Computed values

a Cu(001) slab (slab thickness = 10.7 Å) was studied in LDA (VWN) (remark: doubtful: it includes the strain energy of another functional's geometry), where its surface energy per unit area equals 2.00 J m-2. Experimentally, Cu (Fm-3m) has a mean surface energy of 1.67 J/m².
The (100) surface of PtNiAl2 (P21) (14.2 Å film) was studied in GGA-PBEsol, where its surface energy per unit area equals 1.80 J m-2.
Within GGA-PBEsol, the (11-20) surface of MgIn2N2 (R-3m) (10.0 Å film) (remark: doubtful: it includes the strain energy of another functional's geometry) is found to have a surface energy per unit area of 1.37 J m-2.
Within LDA, an Al2BN3(100) slab (#36) (slab thickness = 8.9 Å) (remark: doubtful: it includes the strain energy of another functional's geometry) is found to have a surface energy per unit area of 2.93 J m-2.